First-principles data

| formula | symmetry | case | method | remark | result |
|---|---|---|---|---|---|
| diamond cubic Si | - | Ge interstitial (Ge_i), spin-polarized, total moment 0 μB at charge state 0 and 1 μB at charge state -1 | DFT-r2SCAN | one charge would lose its carrier to a band; such energies were too low in their lab check | vertical photoluminescence energy for hole capture at charge -1 0.77 eV |
| alpha-quartz SiO2 | P3221 | Pt on Si's site, net spin 1 μB at charge -1 and 0 μB at charge -2, in a metastable form at charge -2 | DFT-HSE06 | such energies were too low in their lab check | Eem for electron capture at q = -1 (vertical, if radiative) 1.25 eV; E_abs for electron photoemission to the conduction band from q = -2 (vertical) 3.44 eV; vertical photoluminescence energy for hole capture at charge -2 4.38 eV; vertical optical ionization energy, hole to the valence band, initial charge state -1 6.57 eV |
| wurtzite GaN | P6_3mc | interstitial Ga (Ga_i), spin-polarized, total moment 0 μB at charge state +3 and 1 μB at charge state +2 | HISS | such values missed their lab check | Eem for electron capture at q = +3 (vertical, if radiative) 0.76 eV; E_abs for electron photoemission to the conduction band from q = +2 (vertical) 2.56 eV; vertical photoluminescence energy for hole capture at charge +2 1.50 eV; vertical optical ionization energy, hole to the valence band, initial charge state +3 3.30 eV |
| zinc blende SiGe | F-43m | Pd on the Si site (Pd_Si), ordered alloy, total magnetic moment 0 μB for q = 0 and 1 μB for q = -1 | DFT-r2SCAN | the same atoms are lower as another defect; the spin is unsure; such energies were too low in their lab check | Eem for electron capture at q = 0 (vertical, if radiative) 0.13 eV; E_abs for electron photoemission to the conduction band from q = -1 (vertical) 0.35 eV; vertical photoluminescence energy for hole capture at charge -1 0.42 eV; vertical optical ionization energy, hole to the valence band, initial charge state 0 0.64 eV |
| β-Ga2O3 | C2/m | Ga vacancy (V_Ga), Ga site with 4 O ligands, mean bond length 1.84 Å, net spin moment 2 μB when the charge is -1 and 1 μB when it is -2, metastable geometry at charge -1 | HISS | one charge is never the lowest (negative U); the host also self-traps holes; such values missed their lab check | vertical photoluminescence energy for hole capture at charge -2 0.71 eV; vertical optical ionization energy, hole to the valence band, initial charge state -1 3.67 eV |
| monoclinic HfO2 | P2_1/c | Te on the O site (Te_O), at the O site with 4 Hf neighbors (average distance 2.20 Å), spin moment 0 μB in the +4 charge state and 1 μB in the +3 charge state | DFT-r2SCAN | it has rearranged away from the named sites; one charge is never the lowest (negative U); an unsure charge correction; the host also self-traps holes; such energies were too low in their lab check | vertical photoluminescence energy for hole capture at charge +3 0.61 eV; vertical optical ionization energy, hole to the valence band, initial charge state +4 3.45 eV |
| ZrHfO4 | Pc | W on the Hf site (W_Hf), spin-polarized, total moment 2 μB at charge state -2 and 1 μB at charge state -3 | DFT-HSE06 | one charge is never the lowest (negative U); the host also self-traps holes; such energies were too low in their lab check | vertical photoluminescence energy for hole capture at charge -3 3.75 eV |
| ZnGaInO4 | P2/m | Mn on the Ga site (Mn_Ga), cation-ordered structure, total magnetic moment 2 μB for q = +2 and 3 μB for q = +1 | DFT-HSE06 | such energies were too low in their lab check | Eem for electron capture at q = +2 (vertical, if radiative) 1.47 eV; vertical optical ionization energy, hole to the valence band, initial charge state +2 1.55 eV |
| α-Al2O3 | R-3c | Ir interstitial (Ir_i), net spin moment: 0 μB for charge +3, 1 μB for charge +2, metastable defect configuration for charge +3 | DFT-HSE06 | the same atoms are lower as another defect; such energies were too low in their lab check | Eem for electron capture at q = +3 (vertical, if radiative) 2.02 eV; E_abs for electron photoemission to the conduction band from q = +2 (vertical) 5.90 eV; vertical photoluminescence energy for hole capture at charge +2 2.21 eV; vertical optical ionization energy, hole to the valence band, initial charge state +3 6.09 eV |
| β-Si3N4 | - | Mg–vacancy defect pair (Mg_Si–V_N), at the N site with 3 Si neighbors (average distance 1.74 Å), spin moment 1 μB in the -2 charge state and 0 μB in the -3 charge state | DFT-HSE06 | the pair isn't bound at some charges; such energies were too low in their lab check | Eem for electron capture at q = -2 (vertical, if radiative) 0.12 eV; E_abs for electron photoemission to the conduction band from q = -3 (vertical) 1.73 eV; vertical photoluminescence energy for hole capture at charge -3 4.03 eV; vertical optical ionization energy, hole to the valence band, initial charge state -2 5.64 eV |
| 4H-SiC | P6_3mc | Ga on the Si site (Ga_Si), Si(h) site, total magnetization 1 μ_B (q = 0) and 0 μ_B (q = -1) | HISS | such values missed their lab check | Eem for electron capture at q = 0 (vertical, if radiative) 2.76 eV; E_abs for electron photoemission to the conduction band from q = -1 (vertical) 3.62 eV; vertical photoluminescence energy for hole capture at charge -1 0.07 eV; vertical optical ionization energy, hole to the valence band, initial charge state 0 0.92 eV |
| bixbyite In2O3 | Ia-3 | Ni on In's site, on the In site with 6 O neighbours at a mean 2.18 Å, net spin 1 μB at charge 0 and 2 μB at charge -1 | HISS | such values missed their lab check | Eem for electron capture at q = 0 (vertical, if radiative) 0.63 eV; E_abs for electron photoemission to the conduction band from q = -1 (vertical) 3.08 eV |
| ZB GaAs | - | Ti on the Ga site (Ti_Ga), spin-polarized, total moment 0 μB at charge state +1 and 1 μB at charge state 0 | HISS | such values missed their lab check | Eem for electron capture at q = +1 (vertical, if radiative) 1.48 eV; vertical optical ionization energy, hole to the valence band, initial charge state +1 0.24 eV |
| m-ZrO2 | - | In on the Zr site (In_Zr), spin-polarized, total moment 2 μB at charge state +1 and 1 μB at charge state 0 | HISS | the same atoms are lower as another defect; such values missed their lab check | Eem for electron capture at q = +1 (vertical, if radiative) 3.80 eV |
| A-La2O3 | - | Mn on the La site (Mn_La), spin-polarized, total moment 1 μB at charge state +3 and 2 μB at charge state +2 | DFT-r2SCAN | the spin is unsure; may be a broken-symmetry spin state; one charge would lose its carrier to a band; such energies were too low in their lab check | Eem for electron capture at q = +3 (vertical, if radiative) 3.67 eV |